Zn₂₃Zr₆B (Fm-3m) by DFT (r2SCAN) -> unscreened Drude ħω_p 2.32 eV, position of the lowest plasmon resonance 14.73 eV, solar absorptance α_s (opaque) 42 %, light transmittance τ_v of a 10 nm layer 19 %, average interband ε₂ between 800 and 2500 nm 39
AgLa₄Se₂S (P2/m) by r2SCAN+rVV10 -> unscreened Drude ħω_p 2.63 eV, minimum unscreened ħω_p over polarizations 2.39 eV, position of the lowest plasmon resonance 2.19 eV, optical transparency window width ΔE above the plasmon 0.00 eV, plasmonic quality factor −ε_1/ε_2 at 633 nm 0.81, solar absorptance α_s (opaque) 51 %
Ta6NiAl2 (P-62m) by DFT (r2SCAN) -> unscreened Drude ħω_p 3.18 eV, minimum unscreened ħω_p over polarizations 1.62 eV, position of the lowest plasmon resonance 20.14 eV, solar absorptance α_s (opaque) 43 %, light transmittance τ_v of a 10 nm layer 18 %, spectral width of the hyperbolic regime 0.00 eV
InZnZr₆ (P4/mmm) by DFT (r2SCAN) -> unscreened Drude ħω_p 3.50 eV, position of the lowest plasmon resonance 16.01 eV, plasmonic quality factor −ε_1/ε_2 at 633 nm 0.21, solar absorptance α_s (opaque) 37 %, light transmittance τ_v of a 10 nm layer 22 %, spectral width of the hyperbolic regime 0.00 eV
Hf₅O₂N₅ (C2/m) by DFT (r2SCAN) -> unscreened Drude ħω_p 2.99 eV, minimum unscreened ħω_p over polarizations 1.48 eV, position of the lowest plasmon resonance 1.54 eV, interband absorption edge 2.34 eV, optical transparency window width ΔE above the plasmon 0.81 eV, solar absorptance α_s (opaque) 70 %
Fe2PtCu (I4/mmm) by DFT (r2SCAN) -> unscreened Drude ħω_p 6.52 eV, minimum unscreened ħω_p over polarizations 6.45 eV, plasmonic quality factor −ε_1/ε_2 at 633 nm 0.43, solar absorptance α_s (opaque) 33 %, light transmittance τ_v of a 10 nm layer 25 %, spectral width of the hyperbolic regime 0.00 eV
Ga₄In₂La₃ (C2/m) by DFT (r2SCAN) -> unscreened Drude ħω_p 3.16 eV, minimum unscreened ħω_p over polarizations 2.67 eV, position of the lowest plasmon resonance 12.45 eV, solar absorptance α_s (opaque) 50 %, light transmittance τ_v of a 10 nm layer 28 %, spectral width of the hyperbolic regime 0.00 eV
VMo2Si (P42/mmc) by DFT (r2SCAN) -> unscreened Drude ħω_p 4.52 eV, minimum unscreened ħω_p over polarizations 4.25 eV, position of the lowest plasmon resonance 22.02 eV, solar absorptance α_s (opaque) 38 %, light transmittance τ_v of a 10 nm layer 12 %, spectral width of the hyperbolic regime 0.00 eV
Zn₃Pd₄La₂Ge (P-4m2) by DFT (r2SCAN) -> unscreened Drude ħω_p 3.82 eV, minimum unscreened ħω_p over polarizations 2.75 eV, position of the lowest plasmon resonance 11.49 eV, plasmonic quality factor −ε_1/ε_2 at 633 nm 0.44, solar absorptance α_s (opaque) 38 %, light transmittance τ_v of a 10 nm layer 33 %
BiAlMg₆ (Amm2) by DFT (r2SCAN) -> unscreened Drude ħω_p 5.64 eV, minimum unscreened ħω_p over polarizations 5.30 eV, position of the lowest plasmon resonance 11.90 eV, plasmonic quality factor −ε_1/ε_2 at 633 nm 1.1, solar absorptance α_s (opaque) 19 %, light transmittance τ_v of a 10 nm layer 14 %
Hf₃Te₂ (I4/mmm) by r2SCAN+rVV10 -> unscreened Drude ħω_p 3.07 eV, minimum unscreened ħω_p over polarizations 1.27 eV, position of the lowest plasmon resonance 18.34 eV, solar absorptance α_s (opaque) 60 %, light transmittance τ_v of a 10 nm layer 39 %, spectral width of the hyperbolic regime 0.00 eV
SbTeSe₃ (P2₁/m) by r2SCAN+rVV10 -> unscreened Drude ħω_p 2.71 eV, minimum unscreened ħω_p over polarizations 0.19 eV, position of the lowest plasmon resonance 1.12 eV, interband absorption edge 0.43 eV, optical transparency window width ΔE above the plasmon 0.00 eV, solar absorptance α_s (opaque) 60 %
Ba2PdAu2 (C2/m) by DFT (r2SCAN) -> unscreened Drude ħω_p 2.88 eV, minimum unscreened ħω_p over polarizations 2.43 eV, position of the lowest plasmon resonance 7.55 eV, plasmonic quality factor −ε_1/ε_2 at 633 nm 0.01, solar absorptance α_s (opaque) 54 %, light transmittance τ_v of a 10 nm layer 44 %
AlY₂Se (Cmcm) by DFT (r2SCAN) -> unscreened Drude ħω_p 3.00 eV, minimum unscreened ħω_p over polarizations 2.29 eV, position of the lowest plasmon resonance 14.83 eV, plasmonic quality factor −ε_1/ε_2 at 633 nm 0.01, solar absorptance α_s (opaque) 52 %, light transmittance τ_v of a 10 nm layer 43 %
MnPd3 (I4/mmm) by DFT (r2SCAN) -> unscreened Drude ħω_p 4.20 eV, position of the lowest plasmon resonance 7.96 eV, plasmonic quality factor −ε_1/ε_2 at 633 nm 0.03, solar absorptance α_s (opaque) 37 %, light transmittance τ_v of a 10 nm layer 17 %, spectral width of the hyperbolic regime 0.00 eV
SnZn₂PtRh₄ (P4/mmm) by DFT (r2SCAN) -> unscreened Drude ħω_p 2.66 eV, minimum unscreened ħω_p over polarizations 2.60 eV, plasmonic quality factor −ε_1/ε_2 at 633 nm 0.16, solar absorptance α_s (opaque) 39 %, light transmittance τ_v of a 10 nm layer 18 %, spectral width of the hyperbolic regime 0.00 eV
Rh₂MnY (Fm-3m) by DFT (r2SCAN) -> unscreened Drude ħω_p 4.55 eV, position of the lowest plasmon resonance 12.25 eV, plasmonic quality factor −ε_1/ε_2 at 633 nm 0.21, solar absorptance α_s (opaque) 43 %, light transmittance τ_v of a 10 nm layer 28 %, average interband ε₂ between 800 and 2500 nm 32
ZnPd₆As₂ (C2/m) by DFT (r2SCAN) -> unscreened Drude ħω_p 4.68 eV, minimum unscreened ħω_p over polarizations 4.09 eV, position of the lowest plasmon resonance 16.69 eV, plasmonic quality factor −ε_1/ε_2 at 633 nm 0.50, solar absorptance α_s (opaque) 35 %, light transmittance τ_v of a 10 nm layer 30 %
SnCuAg₂S₄ (I-4) by DFT (r2SCAN) -> unscreened Drude ħω_p 2.47 eV, position of the lowest plasmon resonance 1.29 eV, optical transparency window width ΔE above the plasmon 0.00 eV, solar absorptance α_s (opaque) 73 %, light transmittance τ_v of a 10 nm layer 70 %, spectral width of the hyperbolic regime 0.00 eV
triiron aluminide (Fe₃Al) (P4/mmm) by DFT (r2SCAN) -> unscreened Drude ħω_p 5.18 eV, minimum unscreened ħω_p over polarizations 4.79 eV, position of the lowest plasmon resonance 17.29 eV, plasmonic quality factor −ε_1/ε_2 at 633 nm 0.02, solar absorptance α_s (opaque) 38 %, light transmittance τ_v of a 10 nm layer 24 %
Ga₃Ag₃Mg₂ (Pmmm) by DFT (r2SCAN) -> unscreened Drude ħω_p 7.88 eV, minimum unscreened ħω_p over polarizations 7.50 eV, position of the lowest plasmon resonance 11.62 eV, plasmonic quality factor −ε_1/ε_2 at 633 nm 1.0, solar absorptance α_s (opaque) 18 %, light transmittance τ_v of a 10 nm layer 19 %
Bi₆PtNi₂ (P-31m) by r2SCAN+rVV10 -> unscreened Drude ħω_p 4.00 eV, minimum unscreened ħω_p over polarizations 3.67 eV, position of the lowest plasmon resonance 13.52 eV, plasmonic quality factor −ε_1/ε_2 at 633 nm 0.43, solar absorptance α_s (opaque) 30 %, light transmittance τ_v of a 10 nm layer 13 %
WYN₂ (Pnma) by DFT (r2SCAN) -> unscreened Drude ħω_p 1.82 eV, minimum unscreened ħω_p over polarizations 1.48 eV, position of the lowest plasmon resonance 14.76 eV, solar absorptance α_s (opaque) 62 %, light transmittance τ_v of a 10 nm layer 43 %, spectral width of the hyperbolic regime 0.00 eV
Al₂PdV (P4/mmm) by DFT (r2SCAN) -> unscreened Drude ħω_p 2.92 eV, minimum unscreened ħω_p over polarizations 2.59 eV, position of the lowest plasmon resonance 17.56 eV, solar absorptance α_s (opaque) 44 %, light transmittance τ_v of a 10 nm layer 17 %, spectral width of the hyperbolic regime 0.00 eV
Zn₃Pd₂Y₂ (C2/m) by DFT (r2SCAN) -> unscreened Drude ħω_p 4.30 eV, minimum unscreened ħω_p over polarizations 3.39 eV, position of the lowest plasmon resonance 12.86 eV, plasmonic quality factor −ε_1/ε_2 at 633 nm 0.50, solar absorptance α_s (opaque) 36 %, light transmittance τ_v of a 10 nm layer 31 %
LaPd2Al8 (C2/m) by DFT (r2SCAN) -> unscreened Drude ħω_p 4.08 eV, minimum unscreened ħω_p over polarizations 3.75 eV, position of the lowest plasmon resonance 14.97 eV, plasmonic quality factor −ε_1/ε_2 at 633 nm 0.12, solar absorptance α_s (opaque) 38 %, light transmittance τ_v of a 10 nm layer 18 %
BiRh₄La₂As₃ (P-4m2) by DFT (r2SCAN) -> unscreened Drude ħω_p 2.98 eV, minimum unscreened ħω_p over polarizations 2.53 eV, position of the lowest plasmon resonance 14.76 eV, solar absorptance α_s (opaque) 47 %, light transmittance τ_v of a 10 nm layer 31 %, spectral width of the hyperbolic regime 0.00 eV
Ga₂NiSr (Cmcm) by DFT (r2SCAN) -> unscreened Drude ħω_p 4.38 eV, minimum unscreened ħω_p over polarizations 3.37 eV, position of the lowest plasmon resonance 12.51 eV, plasmonic quality factor −ε_1/ε_2 at 633 nm 0.45, solar absorptance α_s (opaque) 41 %, light transmittance τ_v of a 10 nm layer 45 %
Zn₄Pt₁₅Mg (P4/mmm) by DFT (r2SCAN) -> unscreened Drude ħω_p 5.85 eV, minimum unscreened ħω_p over polarizations 5.45 eV, plasmonic quality factor −ε_1/ε_2 at 633 nm 0.23, solar absorptance α_s (opaque) 31 %, light transmittance τ_v of a 10 nm layer 15 %, spectral width of the hyperbolic regime 0.00 eV
Al₂RhSc₃ (P4/mmm) by DFT (r2SCAN) -> unscreened Drude ħω_p 3.93 eV, minimum unscreened ħω_p over polarizations 3.25 eV, position of the lowest plasmon resonance 13.98 eV, solar absorptance α_s (opaque) 45 %, light transmittance τ_v of a 10 nm layer 20 %, spectral width of the hyperbolic regime 0.00 eV
Mg₇La (P-6m2) by DFT (r2SCAN) -> unscreened Drude ħω_p 3.68 eV, minimum unscreened ħω_p over polarizations 3.28 eV, position of the lowest plasmon resonance 10.78 eV, plasmonic quality factor −ε_1/ε_2 at 633 nm 1.2, solar absorptance α_s (opaque) 24 %, light transmittance τ_v of a 10 nm layer 25 %
InPtTm (P-62m) by DFT (r2SCAN) -> unscreened Drude ħω_p 4.07 eV, minimum unscreened ħω_p over polarizations 3.28 eV, solar absorptance α_s (opaque) 45 %, light transmittance τ_v of a 10 nm layer 26 %, average interband ε₂ between 800 and 2500 nm 23